{"compound": "Zr₂TiAu", "space_group": "P4/mmm", "system": "ε_biax = +1.6% in the (100) plane, all other strains zero", "method": "r2SCAN-L", "N(E) within ~0.2 eV of EF [states/eV per atom]": 0.948, "mean Fermi velocity ⟨vF⟩ [10⁵ m/s]": 2.355, "strain energy per atom [meV/atom]": 7.198, "mean biaxial stress (tension positive) [GPa]": 4.005}
{"compound": "ordered Sn₀.₅Ge₀.₅As", "space_group": "I4̄2d", "system": "same cell size and shape as ZnGeAs₂", "method": "HSE06", "N(E) within ~0.2 eV of EF [states/eV per atom]": 0.698}
{"compound": "Rh₃PtAl₄", "space_group": "Pmmm", "system": "external pressure of 3 GPa", "method": "r2SCAN+D3(BJ)+SOC", "N(E) within ~0.2 eV of EF [states/eV per atom]": 0.251}
{"compound": "PdAuIn₂", "space_group": "P4/mmm", "method": "PBEsol", "N(E) within ~0.2 eV of EF [states/eV per atom]": 0.282, "mean Fermi velocity ⟨vF⟩ [10⁵ m/s]": 9.934, "modulus of rigidity (Hill average) [GPa]": 15.32, "Young's modulus E in the Hill approximation [GPa]": 44.00, "C11 [GPa]": 126.0, "C12 [GPa]": 106.0}
{"compound": "MgRuCuSn", "space_group": "F-43m", "method": "rev-vdW-DF2", "N(E) within ~0.2 eV of EF [states/eV per atom]": 0.518, "mean Fermi velocity ⟨vF⟩ [10⁵ m/s]": 5.869}
{"compound": "La₂GaSi₂Ge", "space_group": "P6̄m2", "system": "same cell size and shape as La₂GaAl₂Ge", "method": "r2SCAN", "N(E) within ~0.2 eV of EF [states/eV per atom]": 0.622, "free-carrier plasma energy averaged over all directions [eV]": 4.395, "ħω_p,ab [eV]": 4.811, "ħω_p,c [eV]": 3.414, "directionally averaged resistivity–mean free path product [10⁻¹⁶ Ω m²]": 14.21, "resistivity–mean free path product in the basal plane [10⁻¹⁶ Ω m²]": 12.36}
{"compound": "Nb₃CrC₄", "space_group": "Pm3̄m", "system": "ε_biax = +2% in the (001) plane, all other strains zero", "method": "HSE06", "N(E) within ~0.2 eV of EF [states/eV per atom]": 0.261, "DOS spin polarization near EF [%]": -16.27, "largest atomic spin magnetic moment [Bohr magnetons]": 2.577, "strain energy per atom [meV/atom]": 19.15, "mean biaxial stress (tension positive) [GPa]": 13.65}
{"compound": "Mg₃PdZn₂", "space_group": "P4/mmm", "method": "r2SCAN", "N(E) within ~0.2 eV of EF [states/eV per atom]": 0.265, "free-carrier plasma energy averaged over all directions [eV]": 7.125, "ħω_p,ab [eV]": 7.332, "ħω_p,c [eV]": 6.690, "directionally averaged resistivity–mean free path product [10⁻¹⁶ Ω m²]": 11.60, "resistivity–mean free path product in the basal plane [10⁻¹⁶ Ω m²]": 11.24}
{"compound": "AuIn2", "space_group": "I4/mcm", "method": "r2SCAN", "N(E) within ~0.2 eV of EF [states/eV per atom]": 0.344}
{"compound": "SnSi₄Ge₂C", "space_group": "Pm", "system": "+1% biaxial strain parallel to (001)", "method": "AM05", "N(E) within ~0.2 eV of EF [states/eV per atom]": 0.122}
{"compound": "PtRh₃", "space_group": "Cmmm", "method": "LDA", "N(E) within ~0.2 eV of EF [states/eV per atom]": 1.453, "mean Fermi velocity ⟨vF⟩ [10⁵ m/s]": 4.197}
{"compound": "CaIn₃", "space_group": "Fm3̄m", "method": "HSE06", "remark": "doubtful", "N(E) within ~0.2 eV of EF [states/eV per atom]": 0.551, "mean Fermi velocity ⟨vF⟩ [10⁵ m/s]": 9.619}